First-principles data

[ωB97M-V/SMD//B3LYP-D4 with no outer waters] [Ru(CH3O3S)(H2O)5]2+ in water, octahedral, doublet, ligand bound by 1 sulfuryl O; ligand, in any protonation state: methanesulfonate: Wiberg bond order from Ru to the ligand's sulfuryl O = 0.49, Ru–Ow Wiberg bond index (min) = 0.33, Ru–H₂O Wiberg bond order (highest value) = 0.41
[PBEsol ΔSCF on r2SCAN+rVV10 geometries] gaseous carbon tetrafluoride (CF4), F atom (bonded to C; one of 4 alike), isolated molecule: F 1s core-electron binding energy (CEBE) relative to vacuum after calibration to a single measured line = 695.33 eV, F 1s binding energy shift relative to F bonded to H in gas-phase HF = 1.02 eV
[rev-vdW-DF2 with spin-orbit coupling] AbA BaB AbA BaB AbA-stacked 5-layer WSe2, sites lettered from the bottom, anions in capitals (remark: not checked against measurements): CBM energy at 0.53 of the distance from Γ to K, referenced to the top-surface vacuum level = -4.090 eV, proportion of the conduction-band-edge state localised in layer 1 from the bottom = 7 %, proportion of the conduction-band-edge state localised in layer 2 from the bottom = 31 %, proportion of the conduction-band-edge state localised in layer 3 from the bottom = 23 %, proportion of the conduction-band-edge state localised in layer 4 from the bottom = 31 %, proportion of the conduction-band-edge state localised in layer 5 from the bottom = 7 %
[transition-state theory on r2SCAN+rVV10] amorphous HfO2 with 6.7 OH per nm², H2O adsorbed on a full inhibitor layer of pyrrole (bound by pyrrole + OH* → C4H4N* + H2O; 3.3 per nm²), 1.19 nm² cell, gas at 10 Pa (remark: this method missed its lab check on layers' densities and losses; one patch of a glass that a learned potential made): lg θeq for molecular adsorption at 250 °C, with no reactions considered = -2.1
[LDA] wurtzite-type AlN with yttrium substituted on 16.7% of the cation sites, (0001) film at 0% biaxial strain, one quasi-random Al40Y8N48 cell (remark: the same calculation in r2SCAN+rVV10 missed its lab check): optical dielectric constant normal to the c-axis = 5.07, ε∞ (E ∥ c) = 5.22
[harmonic transition-state theory on optB88-vdW//rev-vdW-DF2] ring C–H scission of adsorbed ethylcyclopentadiene to adsorbed EtCp and H on the (0001) face of Co, EtCpH: 1-ethylcyclopentadiene (remark: the same calculation in rev-vdW-DF2 missed its lab check on barriers): log10(k1/s⁻¹), forward step, T = 200 °C = 10.6, log10(k1/s⁻¹), forward step, T = 300 °C = 11.1, log10(k1/s⁻¹), forward step, T = 400 °C = 11.4, log10 of the reverse reaction rate per site in s⁻¹ at unit coverages and 300 °C = 4.9, base-10 logarithm of the reactive sticking coefficient at 300 °C = 0.0
[LAK on r2SCAN geometries] indium zinc oxide (amorphous, 1 In per 2 Zn), O atom (bonded to 2 In and 2 Zn at 1.96 to 2.24 Å), defect-free, quenched sample 1 (remark: such values missed their lab check; a learned potential made the glass): ¹⁷O quadrupole coupling C_Q (eQV_zz/h) = 3.09 MHz
[RPBE//rev-vdW-DF2] chd adsorbed on Si-terminated Mo5Si3(110), chd: 1,3-cyclohexadiene (remark: the same calculation in rev-vdW-DF2 missed its lab check): E_ads (negative if bound) = -0.49 eV, formation energy relative to CH4(g) and H2(g) = 6.78 eV
[HSE06] O interstitial in amorphous InGaZnO4, at a site where it rests at charge 0 as a peroxide ion, with O bonded to In at 2.24 Å, In at 2.25 Å, In at 2.30 Å, and O bonded to Ga at 2.09 Å, Ga at 2.32 Å (remark: a learned potential made the glass; not checked against measurements, and a related check on crystals missed; one site in one model): (0/-2) thermodynamic transition level above the valence band edge = 1.30 eV
[r2SCAN-D4//ωB97X-D3(BJ)] gas-phase DEA channel Co(SiCl3)(CO)3 + e⁻ → Co(CO)3⁻ + SiCl3 (remark: not checked against measurements; the double hybrid and the other functionals disagree): thermochemical threshold Eth(0 K) = 0.30 eV
[ωB97M-V//ωB97X-D3(BJ)] gas-phase dissociation Si(NMe2)2(NEtMe)⁺ → Si(NMe2)2 + NEtMe⁺ (rearranged) (remark: not checked against measurements): dissociation energy at 0 K = 2.31 eV
[B3LYP-D4/C-PCM] first transition state in the aqueous oxidation of the Si-Si bond of Si(OSiH3)3-SiH3 (a cluster model of silicon under its native oxide) by peracetic acid, 3 further explicit waters, etchant at 1 mol/L, multistep oxidation; at this point: Si-O forms and H transfer: length of the Si–Si bond to the leaving group = 2.335 Å, magnitude of the imaginary wavenumber = 218 1/cm, length of the forming Si–O bond = 2.157 Å, angle between the forming bond and the leaving-group bond = 86 deg
[unimolecular rate theory on PBE0-D3(BJ)] gaseous cyclo[CH2CH2CH2CH2CH2], 10 Pa in 100 Pa of N2 (remark: the same calculation in ωB97M-V missed its lab check on main-group rates; faster routes may be missing): log10 of an upper bound on the total one-step unimolecular decomposition rate in s⁻¹ at 100 °C = -35.9, log10 of an upper bound on the total one-step unimolecular decomposition rate in s⁻¹ at 200 °C = -24.5, log10 of an upper bound on the total one-step unimolecular decomposition rate in s⁻¹ at 300 °C = -17.0, log10 of an upper bound on the total one-step unimolecular decomposition rate in s⁻¹ at 400 °C = -11.7, lower bound on the temperature at which the total one-step unimolecular decomposition rate reaches 0.01 s⁻¹ = 720 °C
[transition-state theory on RPBE//r2SCAN+rVV10] otherwise unpassivated Ge(001)-(2×1), reaction SiCl2* → SiCl* + Cl* (decomposition of an adsorbed fragment; the group's Cl moves to a surface Ge atom that is bonded to its site) bridging neighbouring atoms of two dimers in one row (Ge and Ge), 2.56 nm² cell (remark: r2SCAN+rVV10 missed its lab check on barriers): log10(k/s⁻¹) at 300 °C = 7.4, log10(k/s⁻¹) at 400 °C = 8.2, log10(k/s⁻¹) at 500 °C = 8.8
[HSE06] 3C-SiC, point defect Ar_i: nearest-neighbour distance dNN of Ar (neighbour: C), charge +2 = 1.74 Å, nearest-neighbour distance dNN of Ar (neighbour: C), charge +1 = 1.74 Å, nearest-neighbour distance dNN of Ar (neighbour: C), charge 0 = 1.74 Å
[r2SCAN-D4//PBE0-D3(BJ)] gas-phase reaction [Bi(OH)3]2 → 2 Bi(OH)3 (remark: not checked against measurements): reaction enthalpy for dissociation at 298 K = 88.0 kJ mol⁻¹
[PBE0-D3(BJ)//ωB97X-D3(BJ)] gas-phase dissociation c-C4H6F2 → C4H5F2 (SMILES FC1(F)[CH]CC1) + H, parent molecule: 1,1-difluorocyclobutane (remark: not checked against measurements): BDE at 0 K = 4.12 eV
[r2SCAN+rVV10] amorphous Si40C44H60 (SiC:H, [H] = 42 at.%), reaction Si-H + H2 → Si-H + H2 of one molecule with one Si-H bond, at one 1.48 Å bond picked as typical, with the attacked Si bonded to H at 1.48, C at 1.84, C at 1.88 and C at 1.95 Å, and the leaving H to 1 Si, in the product (remark: the glass is a bond-switching model): attacked-Si Bader charge = 2.71 e, Bader charge of the molecule's attacking hydrogen = -0.67 e
[r2SCAN] GaN (P6_3mc), interstitial Na at the I2 stacking fault on (0001), charge +1 (remark: not checked against measurements): minimum segregation energy over sites in the planar fault, for the side of the polar fault on which the defect has the lower energy, negative if bound to the fault = 0.958 eV, dopant segregation energy at the most favorable site near the fault, taken from the side of the polar fault with the lower dopant energy, negative values meaning segregation is favored = 0.008 eV
[PBEsol on HSE06 geometries] Si3N4 on polar-face Al0.25Ga0.75N, model's only Si atom bonded to five N in the amorphous Si3N4 in a stack (remark: atoms' shifts narrowly missed their lab check; one small model of the interface; the frozen core made Si's shifts 12% too large in test molecules): Si 2p binding energy shift in the initial-state approximation, relative to the average binding energy in the interior of the amorphous Si3N4 = 0.46 eV
[HSE06] C (Fd-3m), N on C's site, in its lowest form at each charge: lowest eigenvalue of the elastic dipole tensor in charge state 0 (positive for lattice expansion) = -3.5 eV, middle principal value of the elastic dipole tensor Pij at q = 0 (positive = expands the crystal) = -3.5 eV, largest eigenvalue of the defect force-dipole tensor at charge 0 (positive when the defect expands the lattice) = 20.2 eV
[r2SCAN-D4//PBE0-D3(BJ)] gas-phase reaction [ZnMeBr]2 → 2 ZnMeBr (remark: not checked against measurements): reaction enthalpy for dissociation at 298 K = 62.4 kJ mol⁻¹
[r2SCAN-D4//ωB97X-D3(BJ)] gaseous Ir(OH)2, name: dihydroxoiridium (remark: not checked against measurements): vertical electron detachment energy of the anion = 1.97 eV
[HSE06] rhombohedral MoS2, point defect Al_i (remark: a lower state may be missing; this method missed its lab check): (+2/+1) thermodynamic transition level above the valence band edge = 0.51 eV, (+2/+1) thermodynamic transition level below the conduction band edge = 0.83 eV